Computed values

Formula  Space group  Case  Functional  Mean phonon thermal conductivity κ_ph at 300 K from the Peierls-Boltzmann equation with a learned interatomic potential [W/mK]  Average lattice thermal conductivity without isotope scattering at 300 K from the Boltzmann transport equation with a machine-learned interatomic potential [W/mK]  Mean relative phonon linewidth at 300 K (BTE, machine-learning potential) [%]  Relative coherence contribution to the lattice thermal conductivity at 300 K (BTE, machine-learned potential) [%]  Relative contribution of four-phonon processes to the scattering of heat-carrying modes at 300 K, from the Boltzmann transport equation with a machine-learned potential [%]  Mean free path above which phonons carry half of the heat at 300 K (Boltzmann transport, machine-learned potential) [nm]
Mn2CoO3  #76  temperature: 300  Boltzmann equation in PET-OMat, on a structure that the potential relaxed and DFT didn't  6.00  6.00  1.67  9.46  8.0  62.0